Computed values

TiC/AlN/GaN stack at −2.2% strain with a 10-ML-thick barrier and In in monolayer 5 of the channel; LDA (remark: planes in order from the GaN); areal carrier density: 8.88 10¹²/cm²; φb,mean: 2.52 eV; minimum nitride-plane buckling: 0.59 Å; electron gas depth: 10.1 Å; subband energy separation: 1.02 eV
MoN/AlN/GaN heterostructure under −2.4% strain with seven AlN monolayers and In in monolayer 3 of the channel; PBE (remark: planes in order from the GaN); areal carrier density: 21.8 10¹²/cm²; minimum nitride-plane buckling: 0.61 Å; electron gas depth: 5.97 Å; subband energy separation: 1.17 eV
TiN-gated GaN with a 10-monolayer nitride barrier (layer sequence 8×Al, 2×Ga) and In in channel monolayer 2 at strain ε = −1%; PBE (remark: planes in order from the GaN); areal carrier density: 17.7 10¹²/cm²; φb,mean: 1.78 eV; minimum nitride-plane buckling: 0.59 Å; electron gas depth: 3.82 Å; subband energy separation: 0.909 eV
+0%-strained AlN/GaN heterojunction with Sc on its 13 ML barrier and In incorporated in channel monolayer 5; LDA (remark: planes in order from the GaN); areal carrier density: 51.8 10¹²/cm²; φb,mean: 1.09 eV; minimum nitride-plane buckling: 0.53 Å; electron gas depth: 8.74 Å; subband energy separation: 0.731 eV
Zr on nitride planes Al·Al·Al·Al·Al·Al·Ga on GaN at −1.1% strain, In in channel plane 2; PBE (remark: planes in order from the GaN); areal carrier density: 10.9 10¹²/cm²; φb,mean: 1.88 eV; minimum nitride-plane buckling: 0.60 Å; electron gas depth: 3.85 Å; subband energy separation: 0.897 eV
NbN on nitride planes Al·Al·Al·Al·Al·Ga on GaN at +0% strain, In in channel plane 2; PBE (remark: planes in order from the GaN); areal carrier density: 16.5 10¹²/cm²; φb,mean: 1.60 eV; minimum nitride-plane buckling: 0.58 Å; electron gas depth: 3.83 Å; subband energy separation: 0.809 eV
Hf/(AlN)_14/GaN (ε = −2.4%, In in channel layer 3); DFT-PBEsol (remark: planes in order from the GaN); areal carrier density: 36.0 10¹²/cm²; φb,mean: 1.66 eV; minimum nitride-plane buckling: 0.59 Å; electron gas depth: 5.66 Å; subband energy separation: 1.22 eV
NbC/AlN (11 ML)/GaN at −2.4% strain with In in plane 3 of the channel; DFT-PBEsol (remark: planes in order from the GaN); areal carrier density: 18.9 10¹²/cm²; φb,mean: 2.12 eV; minimum nitride-plane buckling: 0.60 Å; electron gas depth: 5.76 Å; subband energy separation: 1.18 eV
HfN/13 ML AlN/GaN at +0% strain with In in channel monolayer 4; PBE (remark: planes in order from the GaN); areal carrier density: 43.9 10¹²/cm²; φb,mean: 1.15 eV; minimum nitride-plane buckling: 0.57 Å; electron gas depth: 7.59 Å; subband energy separation: 0.984 eV